DFT results

| formula | case | method | remark | bond length averaged over the stretching bonds [Å] |
|---|---|---|---|---|
| alpha-cristobalite SiO2 (101) surface carrying 4.9 × 10¹⁴ single silanols/cm² | band of the O-H stretch of OH bonded to Hf (the highest in wavenumber of 3 such; one mode per cell) at the reacting site after the step O-HfCl(OH)2* + H2O → O-Hf(OH)3* + HCl (earlier: HfCl4 binds at O-H and loses Cl as HCl, then H2O replaces the grafted group's Cl with OH, releasing HCl (twice)), cell area 1.6 nm² | rev-vdW-DF2 | the product may have lower forms | 0.964 |